Computed values

1. InAl2As3 [I-4m2]: DFT (PBEsol) compression modulus 66 GPa
2. AgTlSnClF5 [P1]: DFT (PBEsol) compression modulus 15 GPa
3. CsAuCdSe2 [Cmme]: PET-OMAD-S (machine-learned potential) compression modulus 19 GPa
4. HgGa4Sb4Te [R3m]: PET-OMat-S (machine-learned potential) compression modulus 40 GPa
5. Ba2LuPO6 [Fm-3m]: DFT (PBEsol) compression modulus 170 GPa
6. Al2B3P5 [Imm2]: PET-OMAD-S (machine-learned potential) compression modulus 118 GPa
7. ordered Ga0.75Al0.25As0.25Sb0.75 [Pmm2]: DFT-LDA compression modulus 60 GPa
8. Li4CuNI2 [Immm]: DFT-LDA compression modulus 36 GPa